HSE gives ScPbO<sub>2</sub>Cl (I4mm) an E<sub>form</sub> of -2.26 eV/atom.
BLYP+D3(BJ) gives NaGaAs (C2/m) (remark: without LO-TO splitting) a highest phonon wavenumber at q = 0 (without LO–TO splitting) of 279 1/cm.